r²SCAN gives ZnPtO3 (R-3, rhombohedral) a conduction-band density-of-states effective mass of 4.5 m_e, a conduction band effective density of states N_c at 300 K of 2.4e+20 per cm³, an energy separation to the next conduction band of 0.56 eV, an effective mass of holes of 1.9 m_e, a m_h* (DOS) of 6.3 m_e and an effective density of states at the valence band edge at 300 K of 4e+20 per cm³. r²SCAN gives Fe4CoPt3 (I4/mmm, tetragonal) a reflectivity at 450 nm of 59 %, a reflectivity at 550 nm of 59 %, a reflectivity at 633 nm of 58 % and a reflectivity at 650 nm of 57 %. r²SCAN gives La2Sc3Pt4 (P21/c) an E_form of -1.22 eV per atom. r²SCAN predicts that Ti3VIn2 (P-3m1, trigonal) has a real part of the dielectric function at 633 nm of 7.5 and an Im(ε) at 633 nm of 22. r²SCAN gives La3Rh3Te4 (I-43d, cubic) a real part of the dielectric function at 633 nm of 15 and an Im(ε) at 633 nm of 15. r²SCAN predicts that FrRhF6 (R-3, rhombohedral) has a calculated lowest direct bandgap of 0.40 eV and a calculated SOC-corrected band gap of 0.32 eV. r2SCAN+U+rVV10 gives RbSrMnCl5 (C2/c, monoclinic) a saturation magnetic polarisation J_s of 0.23 T. r²SCAN predicts that Cu2O3 (Ia-3) has an E_form of -0.53 eV per atom. r²SCAN gives Ba3O2F (Immm, orthorhombic) an E_form of -2.81 eV per atom. HSE06 gives Mo2N3 (Cm, monoclinic) a calculated VBM–CBM gap of 0.00 eV. r²SCAN predicts that V3W3Al (P-1, triclinic) has a V 3d PDOS at E_F (states/eV/V atom) of 1.05, a W 5d PDOS at E_F (states/eV/W atom) of 0.56 and an Al 3p PDOS at E_F (states/eV/Al atom) of 0.35. r²SCAN predicts that BaIn2Si3O10 (P2_1/m, monoclinic) has an incompressibility of 120 GPa. r²SCAN gives Pd5InP (P4/mmm, tetragonal) an elastic stiffness C11 of 235 GPa, an elastic stiffness C12 of 170 GPa, an elastic stiffness C13 of 118 GPa, an elastic stiffness C33 of 262 GPa, an elastic stiffness C44 of 54.1 GPa and an elastic stiffness C66 of 104 GPa. r2SCAN+rVV10 predicts that LiPuSn2Se4 (P2/m, monoclinic) has a calculated VBM–CBM gap of 0.31 eV. r2SCAN+rVV10 predicts that RbTbTe4 (P4/nbm, tetragonal) has an ab-plane hole mass of 0.26 m_e and a hole effective mass along the c axis of 39 m_e. r²SCAN gives YTiO3F (C2/m, monoclinic) an energy above the convex hull of 38 meV per atom, a crystal binding energy relative to isolated atoms of 6.78 eV per atom and a density ρ of 4.16 g/cm³.